DFT results

When the (11$\bar{1}$) facet of monoclinic CaCoN$_{3}$ (#12) (N-terminated, with N and CaCoN beneath) is calculated with r2SCAN, the m$_{loc}$ of the uppermost Co sites is 1.10 μ_B.

When the dilute limit of Ag doping in orthorhombic TiRu$_{3}$O$_{8}$ (#71) is calculated with r2SCAN (remark: it replaces Ti), the enthalpy of dissolution per solute atom at saturation is 1.93 eV, the volume difference relative to the pure host is 6.2 Å³ per solute atom and the solute magnetic moment is 0.3 μ_B.

When a Cl atom occupying an O lattice site in β-PtO$_{2}$ (in equilibrium with the competing phases the host would decompose into) is calculated with r2SCAN with HSE06 band edges (remark: further charges may be stable), the formation energy in the +1 charge state with the Fermi level at the valence band maximum is 1.96 eV.

When O on Bi's site in Ba4Bi2O (I4mm) (site 2a at 0 0 0.53) is calculated with r2SCAN+rVV10 with HSE06 band edges, the number of unpaired spins in charge state +1 is 0.00 and the number of unpaired spins in charge state 0 is 1.

When a Zr atom occupying a Sc lattice site in trigonal CuScS$_{2}$ (#156) (at the defect's most favorable μ limit) is calculated with r2SCAN with HSE06 band edges, the defect formation enthalpy with the Fermi energy at midgap is 0.45 eV.

We ran r2SCAN+rVV10 on a self-localized electron in monoclinic GeSi$_{2}$As$_{3}$ (#12) (remark: no self-trapped carrier was found) and found that its polaron stabilization energy is 0.00 eV.

We ran HSE06 on a vacancy–Mg defect pair ($\mathrm{V_{In}}$–$\mathrm{Mg_{In}}$) in cubic InP (#216) (remark: Mg_In–v_In(0) can rearrange into a lower defect; the host may rearrange around Mg_In–v_In(0); Mg_In–v_In can rearrange into a lower defect; v_In can rearrange into a lower defect) and found that its E$_{b}$ for Fermi energy at mid-gap (energy cost of separating the pair) is 1.11 eV.

When Sn on As's site in RhSbAs (P21/c) (in the growth that favours it most) is calculated with r2SCAN with HSE06 band edges, the formation energy in the 0 charge state with the Fermi level at the valence band maximum is 0.87 eV and the formation energy in the -1 charge state with the Fermi level at the valence band maximum is 0.88 eV.

When a Tm-on-Zn antisite defect in orthorhombic CsTmZnSe$_{3}$ (#63) (at the defect's most favorable μ limit) is calculated with r2SCAN+rVV10 with HSE06 band edges (remark: further charges may be stable), the formation energy in the +1 charge state with the Fermi level at the valence band maximum is -0.06 eV and the formation energy in the -1 charge state with the Fermi level at the valence band maximum is 5.53 eV.

When an Y vacancy in orthorhombic YSi$_{3}$N$_{5}$ (#19) is calculated with r2SCAN with HSE06 band edges, the (-2/-3) CTL above the VBM is 2.05 eV and the (-2/-3) CTL below the CBM is 3.09 eV.

We ran HSE06 on a Sr vacancy in monoclinic Sr$_{2}$ScSbO$_{6}$ (remark: further charges may be stable) and found that its (+2/+1) CTL above the VBM is 0.39 eV, its (+2/+1) CTL below the CBM is 5.32 eV, its (+1/-2) CTL above the VBM is 0.90 eV and its (+1/-2) CTL below the CBM is 4.81 eV.

When the H interstitial in orthorhombic Sc$_{3}$GaTe$_{6}$ (#36) is calculated with HSE06, the (+1/-1) CTL above the VBM is 0.32 eV and the (+1/-1) CTL below the CBM is 0.74 eV.

When the (110) facet of tetragonal Gd$_{2}$NiO$_{4}$ (#139) (terminated by half a plane of O, with Gd$_{2}$NiO$_{2}$ beneath, from the bulk band edges) is calculated with HSE06, the electron affinity is 2.87 eV.

When UPd2Ge2 (001) (I4/mmm, no. 139) (outermost layer Ge, subsurface 2 Pd) is calculated with r2SCAN, the workfunction is 4.40 eV.

We ran HSE06 on the (10-11) surface of Sr2CaBi2 (P-3m1) (ending in Sr over Bi, from the bulk band edges) and found that its electron affinity is 2.18 eV.

When an As vacancy in tetragonal Sr$_{4}$SbAsO (#107) (at the defect's most favorable μ limit) is calculated with r2SCAN+rVV10 with HSE06 band edges, the defect formation enthalpy with the Fermi energy at midgap is 0.16 eV.